| formula | symmetry | case | theory | remark | result |
|---|---|---|---|---|---|
| Ba2CrNbO6 | P63/mmc | (10-12) surface, ending in half a plane of O over Nb, from the bulk band edges | r2SCAN+U | - | E_vac − E_CBM 3.08 eV |
| Ba1 Te4 Y2 | #62 | missing Ba atom (v_Ba) | HSE06 | - | ε(−/2−) − E_v 0.13 eV; E_c − ε(−/2−) 1.28 eV |
| Hf1 O2 | #29 | pair made of Hf-site Al and Hf-site Sr (Al_Hf–Sr_Hf) | HSE06 | the host may rearrange around Al_Hf–Sr_Hf(0) | binding energy of the complex for neutral defects (energy cost of separating the pair) 1.26 eV |
| Al2 P4 Sr3 | #15 | Al-on-P antisite defect (Al_P), Wyckoff site 8f, x = 0.12, y = 0.32, z = 0.02 | r2SCAN with HSE06 band edges | - | ε(+/0) − E_v 0.60 eV; E_c − ε(+/0) 1.38 eV; ε(0/−) − E_v 1.08 eV; E_c − ε(0/−) 0.90 eV; ε(−/2−) − E_v 1.77 eV; E_c − ε(−/2−) 0.20 eV |
| ThMg2 | Fd-3m | (100) surface, ending in 2 Mg over Th | r2SCAN | - | E_vac − E_F 3.54 eV |
| Bi4V2O11 | P-1 | V on Bi's site, site 2i at 0.26 0.09 0.35 | HSE06 | further charges may be stable | ε(2+/+) − E_v 2.00 eV; E_c − ε(2+/+) 1.30 eV; ε(+/0) − E_v 2.50 eV; E_c − ε(+/0) 0.80 eV |
| In3 Rb1 S5 | #10 | (101) facet, outermost layer half a plane of Rb, subsurface Rb and S, from the bulk band edges | HSE06 | - | ionization potential (IP) 4.97 eV |
| Cu1 Mn2 O4 | #141 | - | r2SCAN | - | first-neighbor distance r(Mn–O) 1.91 Å; first-neighbor distance r(Cu–O) 1.99 Å |
| calcite-type MgCO3 | - | native O interstitial (O_i), at the defect's most favorable μ limit | r2SCAN with HSE06 band edges | further charges may be stable | formation energy for E_F in the middle of the band gap 4.18 eV |
| Fe3 N2 | #57 | - | r2SCAN | - | formation energy 0.03 eV atom⁻¹ |
| O4 Pb1 Zr1 | #88 | missing O atom (v_O) | HSE06 | further charges may be stable | ε(2+/0) − E_v 2.05 eV; E_c − ε(2+/0) 0.92 eV |
| Ag1 In1 Mg2 Te4 | #121 | (110) facet, outermost layer Mg2Te2, subsurface AgInTe2, from the bulk band edges | r2SCAN+rVV10 | - | ionization potential (IP) 5.72 eV |
| orthorhombic MnCoSi | - | As at infinite dilution | r2SCAN | it replaces Si | E_sol at the solubility limit 0.73 eV; relaxation volume ΔV_rel 2.9 Å³ per solute atom |
| SnAs0.267Te0.733 | #225 | configurationally random alloy | r2SCAN+rVV10 | - | average first-neighbour Sn–Te interatomic distance 3.14 Å; average first-neighbour Sn–As interatomic distance 2.94 Å |
| Sc2O3 | - | Sc migration by the vacancy mechanism, bixbyite, charge -3 | RPA+ on r2SCAN's orbitals | not checked against measurements | energy barrier of the shortest elementary jump (3.24 Å) 2.91 eV |
| Al1 La3 O6 | #36 | La-site Zr (Zr_La), at (0.19, 0.39, 0.04) on the 8b Wyckoff position | r2SCAN with HSE06 band edges | - | ε(+/0) − E_v 4.95 eV; E_c − ε(+/0) 0.85 eV; ε(0/−) − E_v 4.96 eV; E_c − ε(0/−) 0.84 eV |
| Al2 Cu2 Se3 Te1 | #5 | Te-site N (N_Te), at the defect's most favorable μ limit | r2SCAN with HSE06 band edges | - | formation energy E_f of the defect with charge 0 for a Fermi level at the top of the valence band 3.08 eV; formation energy E_f of the defect with charge -1 for a Fermi level at the top of the valence band 3.16 eV |
| Cr0.133Zn0.867Te | #216 | configurationally random alloy | r2SCAN+rVV10 | - | volume per atom 28.4 Å^3/atom |
| rock-salt SrS | Fm-3m | (110) surface, ending in half a plane of SrS over SrS | r2SCAN+rVV10 | - | Sr surface-atom displacement along the outward normal, referenced to the slab center -0.19 Å; S surface-atom displacement along the outward normal, referenced to the slab center -0.08 Å |
| N2 Se1 Zr2 | #194 | Se-site F (F_Se) | DD-RSH-CAM | - | ε(+/0) − E_v 1.19 eV; E_c − ε(+/0) 0.01 eV |
| WSe1.767Te0.233 | #194 | configurationally random alloy | HSE06 | - | E_c(K) − E_VBM 1.72 eV |
| Co1 Pa1 Te2 | #160 | - | r2SCAN+rVV10 | - | site-resolved magnetic moment (Co) 0.69 μ_B; site-resolved magnetic moment (Pa) -0.48 μ_B |
| S1 Sc2 Se2 | #12 | (10-1) facet, outermost layer S1 Sc2 Se2, subsurface S1 Sc2 Se2 | r2SCAN | - | specific surface energy 0.49 J/m^2 |
| skutterudite Co2Ge3S3 | R-3 | interstitial H | r2SCAN with HSE06 band edges | - | ε(+/−) − E_v 0.24 eV; E_c − ε(+/−) 0.95 eV |